Simulation summary

Q: What does RPBE give for a single Al adatom on Rh(111) under 1.5% of biaxial compression (remark: the same calculation in r2SCAN+rVV10 missed its lab check on metal adatoms)?
A: The adsorption energy from the free atom (negative if bound) is -3.880 eV.

Task: estimate the r2SCAN+rVV10 result for a lone Au atom adsorbed on Ru(0001) with both in-plane lattice constants expanded by 1.5% (remark: this method missed its lab check on metal adatoms; the program warned about an electronic state).
Answer: adsorption energy from the free atom (negative if bound) -3.801 eV

Q: What does RPBE give for a single Ga adatom on the adsorbate-free Ti-terminated TiN(111) face (remark: the same calculation in r2SCAN+rVV10 missed its lab check on metal adatoms; the program warned about an electronic state; the slab's magnetism may be an artefact)?
A: The adsorption energy from the free atom (negative if bound) is -2.871 eV.

Q: What does r2SCAN+rVV10 give for Cr/Ir(100) (single adatom) (remark: this method missed its lab check on metal adatoms; functionals disagree on its spin)?
A: The adsorption energy from the free atom (negative if bound) is -4.311 eV.

Q: What does r2SCAN+rVV10 give for Ni/Ag(100) (single adatom) (remark: this method missed its lab check on metal adatoms)?
A: The adsorption energy from the free atom (negative if bound) is -2.947 eV.

Task: estimate the rev-vdW-DF2 result for an individual Sn atom on an uncovered GaN(10$\bar{1}$0) substrate (remark: the same calculation in r2SCAN+rVV10 missed its lab check on metal adatoms).
Answer: adsorption energy from the free atom (negative if bound) -2.887 eV

Task: estimate the PBEsol result for V/Cu(100) (single adatom) (remark: the same calculation in r2SCAN+rVV10 missed its lab check on metal adatoms).
Answer: adsorption energy from the free atom (negative if bound) -3.531 eV

Q: What does r2SCAN+rVV10 give for a single In adatom on θ-TaN(0001), with a full layer of NH in the places of the next N (remark: this method missed its lab check on metal adatoms; the program warned about an electronic state; the slab's magnetism may be an artefact; an idealized termination)?
A: The adsorption energy from the free atom (negative if bound) is -2.137 eV.